Relaxed structures from a DFT study of an ordered monolayer of the carboxylic acid C12H24O3 (R-COOH → RCOO* + ½ H2, R = 11-hydroxyundecyl) on bare Ni(111)

They can include metastable forms, forms that only their symmetry keeps from distorting, and reference structures, such as a clean host or a free molecule. Many lattices were held, and may come from another functional. Learned potentials proposed many of the starting structures, and made any amorphous part.

A slab (24 C, 46 H, 28 Ni and 6 O atoms, net moment 18.1 μB), relaxed in rev-vdW-DF2 with the first 14 atoms held:
104
Lattice="-8.576 -2.122 0 0 -4.244 0 0 0 42" pbc="T T F"
Ni -6.126 -4.951 1
Ni -3.675 -4.951 1
Ni -7.351 -2.829 1
Ni -4.901 -2.829 1
Ni -2.45 -2.829 1
Ni 0 -2.829 1
Ni -1.225 -0.707 1
Ni -7.351 -5.659 3.001
Ni -6.126 -3.537 3.001
Ni -3.675 -3.537 3.001
Ni -1.225 -3.537 3.001
Ni -4.901 -1.415 3.001
Ni -2.45 -1.415 3.001
Ni 0 -1.415 3.001
Ni -7.335 -4.242 5.021
Ni -2.474 -4.234 5.037
Ni -6.132 -2.122 5.031
Ni -1.244 -2.124 4.993
Ni -0.003 -0.011 4.978
Ni -4.911 -4.261 5.063
Ni -3.674 -2.108 5.063
Ni -0.023 -2.832 6.905
Ni -7.391 -2.851 7.039
Ni -4.922 -2.823 6.968
Ni -1.234 -0.703 6.954
Ni -6.147 -4.974 7.15
Ni -2.421 -2.808 7.093
Ni -3.683 -4.922 7.165
O -7.891 -2.645 8.893
O -2.279 -2.808 9.034
O -6.461 -5.142 9.08
O -3.747 -4.532 9.077
C -7.36 -5.915 9.542
C -3.162 -3.53 9.614
H -0.092 -2.712 10.733
H -4.478 -2.394 10.738
C -7.927 -5.638 10.908
C -3.658 -3.103 10.98
H -8.492 -2.283 11.239
H -2.173 -1.58 11.375
H -6.313 -4.365 11.543
H -4.124 -3.972 11.466
C -2.654 -2.42 11.91
C -6.912 -5.195 11.956
H -1.851 -3.131 12.169
H -6.21 -1.78 12.163
H -8.253 -3.899 13.04
H -4.065 -1.145 12.954
C -3.319 -1.923 13.199
C -7.591 -4.761 13.251
H -8.256 -5.572 13.613
H -3.893 -2.753 13.652
H -1.718 -0.582 13.786
H -5.906 -3.622 13.976
C -2.34 -1.378 14.242
C -6.61 -4.388 14.358
H -1.639 -2.18 14.537
H -5.993 -5.269 14.618
H -3.675 -4.218 15.214
H -7.891 -2.96 15.351
C -3.027 -0.825 15.494
C -7.295 -3.854 15.614
H -3.707 -1.596 15.906
H -8.022 -4.605 15.983
H -1.337 -3.893 16.165
H -5.568 -2.785 16.35
C -2.052 -4.627 16.587
C -6.321 -3.501 16.736
H -1.441 -1.249 16.904
H -5.755 -4.405 17.032
H -3.307 -3.119 17.505
H -7.559 -1.99 17.661
C -2.733 -4.013 17.812
C -7.002 -2.898 17.962
H -3.481 -4.727 18.211
H -7.764 -3.605 18.345
H -0.994 -2.938 18.519
H -5.256 -1.856 18.692
C -1.756 -3.632 18.925
C -6.028 -2.546 19.085
H -1.2 -4.531 19.251
H -5.485 -3.456 19.402
H -2.973 -2.077 19.808
H -7.248 -5.243 19.971
C -2.428 -2.982 20.136
C -6.702 -1.905 20.297
H -3.197 -3.667 20.541
H -7.471 -2.592 20.699
H -0.67 -1.925 20.835
H -4.948 -5.091 20.996
C -1.439 -2.608 21.242
C -5.713 -1.534 21.402
H -0.906 -3.507 21.601
H -5.176 -2.434 21.755
H -2.684 -1.045 22.084
H -6.968 -4.227 22.255
C -2.107 -1.926 22.421
C -6.38 -5.103 22.586
H -2.822 -2.614 22.915
H -7.085 -5.798 23.085
O -1.073 -1.52 23.343
O -5.34 -4.691 23.499
H -1.483 -0.966 24.032
H -5.742 -4.128 24.186

A slab (24 C, 46 H, 28 Ni and 6 O atoms, net moment 18.1 μB), relaxed in rev-vdW-DF2 with the first 14 atoms held:
104
Lattice="-8.576 -2.122 0 0 -4.244 0 0 0 42" pbc="T T F"
Ni -6.126 -4.951 1
Ni -3.675 -4.951 1
Ni -7.351 -2.829 1
Ni -4.901 -2.829 1
Ni -2.45 -2.829 1
Ni 0 -2.829 1
Ni -1.225 -0.707 1
Ni -7.351 -5.659 3.001
Ni -6.126 -3.537 3.001
Ni -3.675 -3.537 3.001
Ni -1.225 -3.537 3.001
Ni -4.901 -1.415 3.001
Ni -2.45 -1.415 3.001
Ni 0 -1.415 3.001
Ni -7.333 -4.242 5.022
Ni -2.473 -4.235 5.036
Ni -6.131 -2.122 5.032
Ni -1.242 -2.125 4.991
Ni 0 -0.011 4.978
Ni -4.91 -4.262 5.064
Ni -3.673 -2.108 5.063
Ni -0.018 -2.834 6.905
Ni -7.388 -2.853 7.041
Ni -4.918 -2.824 6.969
Ni -1.23 -0.704 6.951
Ni -2.416 -2.809 7.089
Ni -6.144 -4.977 7.152
Ni -3.678 -4.923 7.169
O -7.877 -2.661 8.9
O -2.261 -2.811 9.029
O -6.449 -5.156 9.083
O -3.739 -4.526 9.083
C -7.339 -5.939 9.551
C -3.145 -3.528 9.616
H -4.399 -2.312 10.727
H -0.03 -2.721 10.775
C -7.888 -5.672 10.928
C -3.636 -3.078 10.976
H -8.474 -2.306 11.247
H -4.167 -3.919 11.447
H -2.05 -1.673 11.406
H -6.218 -4.476 11.564
C -2.605 -2.472 11.93
C -6.855 -5.276 11.978
H -1.865 -3.243 12.209
H -6.192 -1.891 12.191
H -3.927 -1.079 12.936
H -8.134 -3.911 13.051
C -3.258 -1.917 13.202
C -7.515 -4.802 13.27
H -8.22 -5.577 13.634
H -3.914 -2.693 13.642
H -1.565 -0.715 13.83
H -5.781 -3.741 13.999
C -2.264 -1.454 14.27
C -6.523 -4.469 14.382
H -1.639 -2.312 14.583
H -5.95 -5.376 14.652
H -3.51 -4.189 15.2
H -7.749 -2.977 15.349
C -2.934 -0.84 15.502
C -7.193 -3.893 15.627
H -3.679 -1.554 15.905
H -7.956 -4.606 15.997
H -1.189 -4.013 16.209
H -5.436 -2.881 16.374
C -1.955 -4.704 16.615
C -6.217 -3.569 16.755
H -1.402 -1.361 16.942
H -5.684 -4.489 17.06
H -3.157 -3.139 17.507
H -7.419 -2.017 17.661
C -2.624 -4.054 17.828
C -6.889 -2.938 17.973
H -3.406 -4.733 18.221
H -7.673 -3.621 18.354
H -0.861 -3.033 18.557
H -5.126 -1.931 18.714
C -1.649 -3.704 18.952
C -5.916 -2.604 19.102
H -1.123 -0.376 19.283
H -5.394 -3.524 19.424
H -2.842 -2.124 19.821
H -7.116 -5.277 19.974
C -2.316 -3.037 20.156
C -6.586 -1.946 20.307
H -3.101 -3.706 20.557
H -7.368 -2.619 20.708
H -0.55 -2.002 20.869
H -4.822 -5.151 21.014
C -1.33 -2.677 21.269
C -5.599 -1.584 21.417
H -0.809 -3.583 21.631
H -5.074 -2.489 21.775
H -2.564 -1.102 22.103
H -6.836 -4.259 22.26
C -1.999 -1.989 22.444
C -6.264 -5.143 22.596
H -2.725 -2.67 22.932
H -6.984 -5.828 23.088
O -0.969 -1.594 23.375
O -5.227 -4.747 23.519
H -1.378 -1.035 24.06
H -5.627 -4.177 24.201

A slab (24 C, 46 H, 28 Ni and 6 O atoms, net moment 18.1 μB), relaxed in rev-vdW-DF2 with the first 14 atoms held:
104
Lattice="-8.576 -2.122 0 0 -4.244 0 0 0 42" pbc="T T F"
Ni -6.126 -4.951 1
Ni -3.675 -4.951 1
Ni -7.351 -2.829 1
Ni -4.901 -2.829 1
Ni -2.45 -2.829 1
Ni 0 -2.829 1
Ni -1.225 -0.707 1
Ni -7.351 -5.659 3.001
Ni -6.126 -3.537 3.001
Ni -3.675 -3.537 3.001
Ni -1.225 -3.537 3.001
Ni -4.901 -1.415 3.001
Ni -2.45 -1.415 3.001
Ni 0 -1.415 3.001
Ni -2.47 -4.241 5.009
Ni -8.562 -2.132 4.989
Ni -6.129 -2.126 5.038
Ni -1.227 -2.134 4.983
Ni -4.904 -4.265 5.066
Ni -7.33 -4.244 5.051
Ni -3.669 -2.113 5.051
Ni -1.225 -0.717 6.904
Ni -4.905 -2.831 6.967
Ni -2.433 -2.814 7.048
Ni -0.011 -2.84 6.954
Ni -7.4 -2.849 7.091
Ni -6.136 -4.975 7.16
Ni -3.669 -4.931 7.157
O -1.933 -3.012 8.903
O -7.554 -2.817 9.035
O -6.088 -5.336 9.075
O -3.366 -4.758 9.091
C -2.476 -3.975 9.557
C -6.682 -2.085 9.618
H -5.408 -3.235 10.777
H -1.251 -0.846 10.809
C -1.938 -4.232 10.94
C -6.205 -2.494 10.996
H -1.321 -3.368 11.239
H -7.752 -3.943 11.428
H -5.713 -1.625 11.459
H -3.644 -1.114 11.611
C -7.229 -3.117 11.945
C -2.982 -4.565 12
H -3.618 -3.68 12.189
H -7.997 -2.365 12.2
H -5.88 -4.449 12.996
H -1.731 -1.686 13.104
C -6.577 -3.625 13.235
C -2.33 -0.776 13.303
H -1.607 -4.252 13.643
H -5.949 -2.82 13.665
H -8.243 -4.86 13.872
H -4.074 -1.791 14.075
C -7.57 -4.092 14.303
C -3.319 -1.061 14.429
H -8.221 -3.244 14.588
H -3.877 -4.382 14.677
H -6.305 -5.55 15.286
H -2.096 -2.536 15.427
C -6.897 -4.657 15.556
C -2.645 -1.609 15.685
H -6.167 -3.917 15.941
H -1.875 -0.89 16.03
H -0.052 -3.611 16.292
H -4.398 -2.596 16.474
C -7.876 -5.016 16.676
C -3.613 -1.898 16.828
H -8.443 -4.112 16.97
H -4.142 -5.212 17.111
H -6.665 -2.294 17.631
H -2.404 -3.424 17.769
C -7.198 -5.61 17.912
C -2.933 -2.496 18.059
H -6.416 -4.91 18.269
H -2.148 -1.801 18.418
H -0.37 -0.242 18.716
H -4.696 -3.478 18.829
C -8.162 -5.905 19.062
C -3.902 -2.8 19.199
H -0.118 -2.853 19.341
H -4.42 -1.87 19.501
H -6.975 -3.188 20.039
H -2.705 -4.353 20.109
C -7.474 -2.235 20.301
C -3.236 -3.433 20.42
H -6.664 -5.792 20.614
H -2.455 -2.751 20.808
H -5.022 -4.431 21.123
H -0.627 -1.068 21.211
C -4.233 -3.77 21.53
C -8.422 -2.453 21.481
H -0.377 -3.632 21.71
H -4.74 -2.851 21.876
H -3.041 -1.121 22.388
H -7.229 -3.897 22.597
C -3.6 -4.474 22.723
C -7.703 -2.909 22.747
H -6.896 -2.196 22.995
H -2.876 -3.815 23.238
O -4.583 -4.969 23.65
O -0.007 -0.809 23.886
H -0.366 -1.708 23.998
H -4.936 -4.213 24.156

A slab (12 C, 23 H, 16 Ni and 3 O atoms, net moment 10.2 μB), relaxed in rev-vdW-DF2 with the first 8 atoms held:
54
Lattice="-4.9006 0 0 0 -4.244 0 0 0 42" pbc="T T F"
Ni -2.45 -2.829 1
Ni 0 -2.829 1
Ni -3.675 -0.707 1
Ni -1.225 -0.707 1
Ni -3.675 -3.537 3.001
Ni -1.225 -3.537 3.001
Ni -2.45 -1.415 3.001
Ni 0 -1.415 3.001
Ni -4.888 -4.238 5.03
Ni -1.216 -2.135 5.013
Ni -2.456 -0.011 5
Ni -3.691 -2.115 5.053
Ni -2.441 -2.836 6.958
Ni -1.22 -0.718 6.952
Ni -0.021 -2.837 7.141
Ni -3.645 -0.711 7.103
O -3.519 -0.517 9.02
O -0.118 -3.06 9.08
C -4.271 -3.931 9.641
C -4.284 -4.03 11.148
H -1.113 -1.091 11.101
H -3.506 -0.506 11.436
H -1.475 -3.666 11.574
H -4.015 -3.043 11.57
C -0.743 -0.237 11.701
H -2.392 -1.89 13.206
C -0.625 -0.644 13.173
H -4.789 -1.465 13.256
H -0.201 -4.045 13.755
C -1.934 -1.09 13.822
H -2.655 -0.251 13.823
H -1.045 -2.461 15.239
H -3.554 -2.788 15.305
C -1.746 -1.605 15.25
C -3.046 -2.027 15.931
H -1.253 -0.821 15.86
H -3.736 -1.162 15.975
H -2.177 -3.47 17.289
C -2.845 -2.59 17.338
H -4.692 -3.709 17.389
C -4.151 -2.982 18.026
H -2.313 -1.843 17.961
H -4.809 -2.095 18.095
H -3.314 -0.235 19.349
C -3.959 -3.584 19.419
H -0.936 -0.418 19.422
C -0.383 -3.965 20.078
H -3.408 -2.87 20.061
H -1.024 -3.072 20.197
H -4.467 -1.281 21.337
C -0.207 -0.385 21.431
O -1.518 -0.744 21.923
H -4.603 -3.94 22.139
H -1.413 -1.38 22.653

A slab (12 C, 23 H, 16 Ni and 3 O atoms, net moment 10.6 μB), relaxed in rev-vdW-DF2 with the first 8 atoms held:
54
Lattice="-2.4503 4.244 0 -4.9006 0 0 0 0 42" pbc="T T F"
Ni -4.901 1.415 1
Ni -2.45 1.415 1
Ni -6.126 3.537 1
Ni -3.675 3.537 1
Ni -3.675 0.707 3.001
Ni -1.225 0.707 3.001
Ni -4.901 2.829 3.001
Ni -2.45 2.829 3.001
Ni -0.005 0.004 5.036
Ni -6.112 2.118 5.014
Ni -4.896 4.243 5.004
Ni -3.681 2.134 5.05
Ni -2.449 1.423 6.957
Ni -6.128 3.528 6.966
Ni -4.879 1.407 7.121
Ni -3.686 3.543 7.118
O -3.938 3.847 9.02
O -4.875 1.282 9.053
C -0.836 0.524 9.614
C -1.141 0.801 11.07
H -1.611 1.805 11.084
H -5.406 3.893 11.14
H -5.082 0.921 11.605
H -4.002 3.046 11.787
C -4.5 4.033 11.757
H -2.929 1.226 13.112
C -2.432 0.236 13.168
H -6.71 3.329 13.293
H -1.517 0.398 13.771
C -5.8 3.503 13.9
H -5.299 2.518 13.98
H -4.254 0.726 15.21
C -6.205 3.984 15.294
H -3.129 2.83 15.416
H -5.295 4.16 15.901
C -2.226 3.015 16.031
H -1.723 2.033 16.128
H -0.697 0.248 17.316
C -2.649 3.508 17.415
H -4.477 2.359 17.524
H -6.648 3.689 18.032
C -3.58 2.544 18.147
H -3.081 1.561 18.252
H -4.495 4.034 19.423
C -4.013 3.043 19.525
H -5.859 1.905 19.606
C -4.966 2.083 20.233
H -3.121 3.206 20.157
H -4.475 1.103 20.37
H -5.916 3.581 21.476
C -5.418 2.598 21.585
O -1.431 1.63 22.149
H -4.544 2.743 22.25
H -1.832 2.018 22.947

A slab (12 C, 23 H, 16 Ni and 3 O atoms, net moment 10.6 μB), relaxed in rev-vdW-DF2 with the first 8 atoms held:
54
Lattice="-2.4503 4.244 0 -4.9006 0 0 0 0 42" pbc="T T F"
Ni -4.901 1.415 1
Ni -2.45 1.415 1
Ni -6.126 3.537 1
Ni -3.675 3.537 1
Ni -3.675 0.707 3.001
Ni -1.225 0.707 3.001
Ni -4.901 2.829 3.001
Ni -2.45 2.829 3.001
Ni -3.675 2.133 5.011
Ni -1.227 2.126 5
Ni -4.901 4.238 5.037
Ni -2.449 4.232 5.048
Ni -4.899 1.41 6.95
Ni -2.46 1.417 6.966
Ni -6.132 3.532 7.097
Ni -3.676 3.556 7.122
O -6.019 3.119 8.975
O -3.787 3.477 9.062
C -4.893 3.119 9.582
H -2.969 1.664 10.94
H -5.509 1.672 10.972
C -4.909 2.6 11
C -3.543 2.327 11.613
H -5.491 3.31 11.618
H -2.963 3.266 11.67
H -4.277 0.766 12.914
H -1.757 0.711 13.04
C -3.683 1.698 12.998
H -4.278 2.369 13.649
C -2.359 1.38 13.684
H -1.766 2.31 13.79
H -5.59 4.052 14.946
C -2.543 0.735 15.056
H -3.074 3.985 15.12
H -3.149 1.404 15.697
C -1.232 0.407 15.762
H -5.538 1.334 15.879
H -4.475 3.072 17.01
C -3.879 3.998 17.129
H -1.968 2.992 17.195
H -2.038 0.421 17.769
C -2.569 3.665 17.837
H -4.418 0.344 17.949
H -3.402 2.119 19.101
H -5.787 1.936 19.229
C -2.765 3.019 19.208
C -6.351 2.629 19.879
H -3.319 3.714 19.866
H -5.72 3.529 20.005
H -2.352 1.11 21.132
C -1.66 1.964 21.233
O -5.349 1.407 21.78
H -2.116 2.681 21.944
H -4.763 2.142 22.04

A slab (12 C, 23 H, 20 Ni and 3 O atoms, net moment 12.8 μB), relaxed in rev-vdW-DF2 with the first 10 atoms held:
58
Lattice="-6.1257 2.122 0 0 -4.244 0 0 0 42" pbc="T T F"
Ni -2.45 -2.829 1
Ni 0 -2.829 1
Ni -3.675 -0.707 1
Ni -1.225 -0.707 1
Ni -4.901 1.415 1
Ni -1.225 -3.537 3.001
Ni -4.901 -1.415 3.001
Ni -2.45 -1.415 3.001
Ni 0 -1.415 3.001
Ni -3.675 0.707 3.001
Ni -3.669 -2.117 5.04
Ni -1.237 -2.129 5.011
Ni -4.893 -0.007 5.024
Ni -0.004 -0.006 4.993
Ni -2.47 0.009 5.056
Ni -0.003 -2.836 6.981
Ni -1.201 -0.708 6.966
Ni -4.924 1.409 6.981
Ni -2.431 -2.832 7.104
Ni -3.708 -0.711 7.121
O -2.24 -2.571 9.008
O -3.724 -0.858 9.053
C -2.898 -1.656 9.612
H -1.056 0.016 10.659
H -0.441 -1.637 10.838
C -2.593 -1.459 11.073
C -1.167 -0.912 11.253
H -3.331 -0.761 11.497
H -2.688 -2.428 11.593
H -5.465 -1.271 12.38
H -4.842 1.33 12.583
C -0.868 -0.637 12.723
C -5.596 -2.2 12.969
H -1.618 0.075 13.122
H -1 -1.57 13.306
H -3.81 -0.408 14.142
H -3.173 -2.044 14.351
C -5.33 -1.915 14.446
C -3.944 -1.342 14.724
H -6.099 -1.212 14.824
H -5.466 1.395 15.028
H -2.197 0.468 15.877
H -1.538 -1.153 16.113
C -3.697 -1.051 16.203
C -2.319 -0.457 16.476
H -4.476 -0.359 16.578
H -3.82 -1.986 16.784
H -0.577 -2.86 17.535
C -2.066 -0.132 17.948
H -6.03 1.894 17.856
C -0.686 -3.756 18.175
H -2.853 0.558 18.31
H -2.166 -1.056 18.55
C -0.425 -3.349 19.619
H -4.583 -1.113 19.652
O -5.322 -0.488 19.765
H -1.217 -2.668 19.975
H -0.423 0.008 20.278

A slab (12 C, 23 H, 20 Ni and 3 O atoms, net moment 12.8 μB), relaxed in rev-vdW-DF2 with the first 10 atoms held:
58
Lattice="-6.1257 2.122 0 0 -4.244 0 0 0 42" pbc="T T F"
Ni -2.45 -2.829 1
Ni 0 -2.829 1
Ni -3.675 -0.707 1
Ni -1.225 -0.707 1
Ni -4.901 1.415 1
Ni -1.225 -3.537 3.001
Ni -4.901 -1.415 3.001
Ni -2.45 -1.415 3.001
Ni 0 -1.415 3.001
Ni -3.675 0.707 3.001
Ni -1.228 -2.129 4.99
Ni -4.893 0.005 5.041
Ni -2.461 -0.008 5.008
Ni -6.114 2.114 5.024
Ni -3.695 -2.114 5.054
Ni -2.427 -2.833 6.963
Ni -0.023 -2.838 6.981
Ni -1.227 -0.716 6.977
Ni -3.657 -0.712 7.101
Ni -4.932 1.409 7.136
O -3.474 -0.476 9.009
O -4.944 1.249 9.076
C -4.139 0.426 9.628
H -1.746 0.323 10.826
H -2.287 -2.239 10.946
C -3.882 0.543 11.109
C -2.435 -3.249 11.372
H -4.603 1.251 11.548
H -4.046 -0.448 11.568
H -6.098 -1.331 12.544
H -0.506 -1.792 12.829
C -2.099 -3.261 12.86
C -0.662 -2.839 13.157
H -2.267 -0.035 13.262
H -2.798 -2.601 13.412
H -4.291 -1.044 14.291
C -0.29 -2.984 14.631
H -4.816 0.599 14.674
H -0.453 -4.035 14.943
C -4.975 -0.465 14.942
H -0.982 -2.378 15.249
H -2.467 -0.872 16.021
C -4.585 -0.69 16.401
H -2.98 0.761 16.451
H -4.743 -1.753 16.666
C -3.138 -0.307 16.698
H -5.26 -0.114 17.063
H -0.61 -0.699 17.657
C -2.719 -0.563 18.145
H -1.113 -3.35 18.231
H -2.887 -1.629 18.389
C -1.258 -0.19 18.393
H -3.38 0.008 18.825
C -0.777 -0.545 19.788
H -0.779 -1.642 19.926
O -5.565 -2.148 19.959
H -1.453 -0.102 20.549
H -5.116 1.562 20.638

A slab (12 C, 23 H, 20 Ni and 3 O atoms, net moment 12.8 μB), relaxed in rev-vdW-DF2 with the first 10 atoms held:
58
Lattice="-6.1257 2.122 0 0 -4.244 0 0 0 42" pbc="T T F"
Ni -2.45 -2.829 1
Ni 0 -2.829 1
Ni -3.675 -0.707 1
Ni -1.225 -0.707 1
Ni -4.901 1.415 1
Ni -1.225 -3.537 3.001
Ni -4.901 -1.415 3.001
Ni -2.45 -1.415 3.001
Ni 0 -1.415 3.001
Ni -3.675 0.707 3.001
Ni -3.669 -2.115 5.043
Ni -1.238 -2.128 5.015
Ni -4.893 -0.006 5.024
Ni -0.005 -0.005 4.994
Ni -2.471 0.012 5.061
Ni -0.004 -2.834 6.984
Ni -1.202 -0.705 6.973
Ni -4.924 1.411 6.982
Ni -2.431 -2.827 7.121
Ni -3.708 -0.708 7.129
O -2.262 -2.57 9.034
O -3.75 -0.858 9.065
C -2.931 -1.658 9.633
H -1.091 -0.029 10.756
H -0.513 -1.693 10.944
C -2.667 -1.478 11.106
C -1.238 -0.958 11.339
H -3.407 -0.772 11.515
H -2.797 -2.45 11.616
H -5.535 -1.358 12.523
H -4.949 1.231 12.737
C -0.976 -0.695 12.82
C -5.7 1.958 13.106
H -1.722 0.029 13.203
H -1.14 -1.627 13.397
H -3.909 -0.526 14.308
H -3.301 -2.172 14.528
C -5.458 -2.008 14.589
C -4.067 -1.457 14.889
H -0.096 -3.415 14.955
H -5.618 1.305 15.168
H -2.31 0.328 16.058
H -1.676 -1.301 16.307
C -3.835 -1.168 16.372
C -2.451 -0.592 16.659
H -4.607 -0.464 16.737
H -3.977 -2.1 16.954
H -0.699 -3.013 17.715
H -0.045 -0.384 18.055
C -2.205 -0.264 18.132
C -0.821 -3.902 18.362
H -2.987 0.436 18.487
H -2.319 -1.184 18.739
C -0.563 -3.482 19.803
H -4.719 -1.259 19.839
O -5.455 -0.628 19.944
H -1.35 -2.793 20.151
H -0.567 -0.119 20.472
